DFT results

According to r2SCAN, La2CuCdAs2O2 (space group P-4m2) has a mean atoms-in-molecules (AIM) basin volume for La of 20.0 Å3, a mean atoms-in-molecules (AIM) basin volume for Cu of 15.3 Å3, a mean atoms-in-molecules (AIM) basin volume for Cd of 18.5 Å3, a mean atoms-in-molecules (AIM) basin volume for As of 28.1 Å3 and a mean atoms-in-molecules (AIM) basin volume for O of 13.4 Å3.

According to r2SCAN+rVV10, Sn2SiS4 (space group P21/m) has a formation energy per atom of -0.59 eV/atom.

According to r2SCAN+U, lithium vanadium oxyfluoride (space group C2/m) has a hole eff. mass (a direction) of 1.7 m₀ and a mh* along b of 3.3 m₀.

At the r2SCAN+rVV10 shifted to the HSE06 gap level, C5H4BrNO3 (space group Pna21) shows a direct absorption onset at α = 1 μm⁻¹ of 3.30 eV, a calculated onset energy in excess of the band gap Eg of 0.01 eV, a direct absorption onset at α = 10 μm⁻¹ of 3.33 eV, a direct absorption coefficient at 589 nm of 0.00 per μm and an ideal solar cell efficiency for a 0.5 μm thick absorber with direct absorption only of 2.2 %.